* monoclinic GaZn₃Sr₂ (No. 8): r2SCAN elastic stiffness C11 62.2 GPa, elastic stiffness C12 28.8 GPa, elastic stiffness C13 18.7 GPa, elastic stiffness C22 95.3 GPa, elastic stiffness C23 27.1 GPa, elastic stiffness C33 64.0 GPa
* tetragonal In₂CuPSe₂ (No. 119): r2SCAN+rVV10 elastic stiffness C11 111 GPa, elastic stiffness C12 34.5 GPa, elastic stiffness C13 55.6 GPa, elastic stiffness C33 86.1 GPa, elastic stiffness C44 35.6 GPa, elastic stiffness C66 15.8 GPa